DFT results

According to hybrid DFT (HSE06), GaCuBeTe$_{3}$ [#8] has a lowest Γ-point phonon frequency excluding acoustic modes (imaginary reported as negative) of 58.12 cm⁻¹.
At the PET-OMat-S+D3(BJ) (machine-learned potential) level, SbS$_{2}$ [#5] (remark: without LO-TO splitting) shows a highest optical phonon frequency at Γ of 467 cm⁻¹.
At the DFT (r2SCAN) level, HfLaAs$_{2}$ [#166] shows a room-temperature resistivity of 22.2 μΩ-cm.
According to rVV10, Zr2TiSSe5 [Cm] (at 2 GPa) has an average volume per atom of 23.2 Å³ per atom.
According to PET-OMat-S (machine-learned potential), Li$_{2}$SiSSe$_{2}$ [#44] (at the lattice parameters of Li$_{2}$GeSSe$_{2}$) has a lowest Γ-point phonon frequency excluding acoustic modes (imaginary reported as negative) of 60.91 cm⁻¹.
According to DFT (LDA), SnCdNa$_{2}$Cl$_{6}$ [#146] has a direction-averaged hole mass m$_{h}$ (harmonic mean) of 1.584 m_0.
At the hybrid DFT (HSE06) level, AlInPAs [#25] (+3% isotropic strain within the (001) plane) shows a theoretical E$_{g}$ of 1.78 eV.
According to r2SCAN+D3(BJ)-ATM, InGa2Al3As6 [P3m1] (+4.5% biaxial strain in the (0001) plane) has a theoretical lowest direct band-gap energy E$_{dir}$ of 0.532 eV.